Calculated properties

At the HSE06 on r²SCAN geometries level, an O atom (bonded to 3 Zn; 3.07 Å from the defect) at interstitial H (charge -1; as a hydroxyl; nearest metals Zn at 2.5 Å, Zn at 2.5 Å, Zn at 2.7 Å, In at 2.9 Å and Zn at 3.1 Å) in amorphous indium zinc oxide with an atomic In:Zn ratio of 1:2 (remark: such values missed their lab check; a learned potential made the glass; it may ionize in a larger cell; metals trap two of the electrons, and in HSE06 such forms are almost never as stable as charge +1; includes a lasting rearrangement of the glass) shows a ¹⁷O QCC (C_Q) of 4.36 MHz.
According to DFT (r2SCAN), an O atom (bonded to 1 In, 2 Ga and 1 Zn at 1.83 to 2.24 Å) in amorphous InGaZnO4 of low density (5.53 g/cm³) (defect-free, quenched sample 2) (remark: such values missed their lab check; a learned potential made the glass) has a ¹⁷O QCC (C_Q) of -3.13 MHz and an electric-field-gradient (EFG) asymmetry η of 0.78.
At the r²SCAN with semicore states level, an O atom (bonded to 4 Zn at 1.95 to 2.08 Å) in amorphous gallium zinc oxide with an atomic Ga:Zn ratio of 1:5 (defect-free, melt-quenched sample 2) (remark: such values missed their lab check; a learned potential made the glass; the sign means little, as η is near 1) shows a ¹⁷O QCC (C_Q) of 2.72 MHz.
According to DFT (r2SCAN), an O atom (bonded to 2 In, 1 Ga and 1 Zn at 1.92 to 2.21 Å) in amorphous indium gallium zinc oxide with an atomic ratio of In:Ga:Zn = 5:1:3 (defect-free, melt-quenched sample 4) (remark: such values missed their lab check; a learned potential made the glass) has a ¹⁷O QCC (C_Q) of 1.55 MHz and an electric-field-gradient (EFG) asymmetry η of 0.49.
According to HSE06 on r²SCAN geometries, an O atom (bonded to 3 Ga; 3.60 Å from the defect) at interstitial H (charge +1; as a hydroxyl; nearest metals Zn at 2.5 Å, In at 2.5 Å, Ga at 2.5 Å, Zn at 2.6 Å and In at 2.7 Å) in amorphous indium gallium zinc oxide with an atomic ratio of In:Ga:Zn = 1:3:2 (remark: such values missed their lab check; a learned potential made the glass) has a ¹⁷O QCC (C_Q) of 5.13 MHz.
According to r²SCAN with semicore states, an O atom (bonded to 2 In and 1 Zn at 2.02 to 2.22 Å) in amorphous indium zinc oxide with an atomic In:Zn ratio of 1:1 (defect-free, melt-quenched sample 3) (remark: such values missed their lab check; a learned potential made the glass) has a ¹⁷O QCC (C_Q) of 2.21 MHz.
According to LAK on r²SCAN geometries, an O atom (bonded to 1 In and 2 Ga at 1.84 to 2.18 Å) in amorphous In-Ga-Zn oxide (In:Ga:Zn = 2:2:1) (defect-free, quenched sample 8) (remark: such values missed their lab check; a learned potential made the glass) has a ¹⁷O QCC (C_Q) of 4.95 MHz.
According to LAK on r²SCAN geometries, an O atom (bonded to 3 In and 1 Zn; 3.09 Å from the defect) at interstitial H (charge -1; as H on metal; nearest metals Zn at 1.6 Å, In at 1.8 Å, In at 3.0 Å, Ga at 3.2 Å and In at 3.2 Å) in amorphous indium gallium zinc oxide with an atomic ratio of In:Ga:Zn = 4:1:1 (remark: such values missed their lab check; a learned potential made the glass; usually not the lowest form at this charge) has a ¹⁷O QCC (C_Q) of 4.15 MHz.
According to HSE06 on r²SCAN geometries, an O atom (bonded to 2 In, 1 Ga and 1 Zn; 3.81 Å from the defect) at an O vacancy (charge +2; the missing O was bonded to 2 In and 1 Ga; nearest metals In at 2.4 Å, Ga at 2.6 Å, Ga at 2.8 Å, In at 3.0 Å and Ga at 3.2 Å) in amorphous In-Ga-Zn oxide (In:Ga:Zn = 1:2:1) (remark: such values missed their lab check; a learned potential made the glass) has a ¹⁷O QCC (C_Q) of 1.09 MHz.
At the HSE06 on r²SCAN geometries level, an O atom (bonded to 2 In and 2 Ga at 1.95 to 2.27 Å) in amorphous In-Ga oxide (In:Ga = 1:5) (defect-free, quenched sample 1) (remark: such values missed their lab check; a learned potential made the glass) shows a ¹⁷O QCC (C_Q) of 3.42 MHz.
At the HSE06 on r²SCAN geometries level, an O atom (bonded to 2 Ga and 1 Zn; 2.61 Å from the defect) at interstitial H (charge -1; as a hydroxyl; nearest metals Zn at 2.3 Å, Zn at 2.4 Å, Ga at 2.5 Å, Ga at 2.6 Å and In at 2.6 Å) in amorphous indium gallium zinc oxide with an atomic ratio of In:Ga:Zn = 3:1:1 (remark: such values missed their lab check; a learned potential made the glass; it may ionize in a larger cell; metals trap two of the electrons, and in HSE06 such forms are almost never as stable as charge +1) shows a ¹⁷O QCC (C_Q) of 4.99 MHz.
At the HSE06 on r²SCAN geometries level, an O atom (bonded to 1 In, 1 Ga and 1 Zn; 2.69 Å from the defect) at interstitial H (charge -1; as H on metal; nearest metals Zn at 1.7 Å, In at 2.0 Å, Ga at 2.7 Å, In at 3.2 Å and In at 3.3 Å) in amorphous In-Ga-Zn oxide (In:Ga:Zn = 2:1:1) (remark: such values missed their lab check; a learned potential made the glass; usually not the lowest form at this charge) shows a ¹⁷O QCC (C_Q) of 6.09 MHz.